Formula; Symmetry; System; Method; Result
CCa3Te; Pm-3m; Br replacing Te, 1 in every 7 substituted; DFT (PBE); "unit-cell edge length a 5.036 Å; average distance from the dopant site to its 12 nearest neighbors 3.624 Å; atomic volume change ΔΩ/Ω0 0.176 %"
AlBP2; P3m1; Mg replacing Al, 1 in every 9 substituted; DFT (PBE); "unit-cell edge length a 3.500 Å; c lattice constant 6.086 Å; average distance from the dopant site to its 4 nearest neighbors 2.394 Å; atomic volume change ΔΩ/Ω0 -0.014 %"
TaNbN; P3m1; -; DFT (PBEsol); "unit-cell edge length a 3.098 Å; c lattice constant 4.806 Å"
GaSb3Se4Te2; Cm; -; r2SCAN+D3(BJ); "unit-cell edge length a 19.49 Å; cell parameter along the b axis 4.031 Å; c lattice constant 7.158 Å; D_calc 5.975 g/cm³; average nearest-neighbor distance 2.730 Å; angle between the a and c axes of the conventional cell 96.23 degrees"
ordered Zr0.5Ti0.5Mg0.75Cd0.25; I4mm; -; DFT (PBEsol); "unit-cell edge length a 4.189 Å; c lattice constant 18.44 Å"
AgCd; P-6m2; -; DFT (PBEsol); "unit-cell edge length a 2.991 Å; c lattice constant 4.706 Å; D_calc 10.03 g/cm³; average nearest-neighbor distance 2.919 Å; minimum nearest-neighbour distance 2.919 Å"
Cu2InLaO4; P-1; Sn replacing In, 1 in every 4 substituted; DFT (r2SCAN); "unit-cell edge length a 3.552 Å; cell parameter along the b axis 6.071 Å; c lattice constant 6.191 Å; average distance from the dopant site to its 6 nearest neighbors 2.123 Å; atomic volume change ΔΩ/Ω0 -1.367 %"
ordered Mg0.5Zn0.5O; P-4m2; Al replacing Mg, 1 in every 8 substituted; DFT (PBEsol); "unit-cell edge length a 3.248 Å; c lattice constant 4.495 Å; average distance from the dopant site to its 4 nearest neighbors 1.803 Å; atomic volume change ΔΩ/Ω0 0.101 %"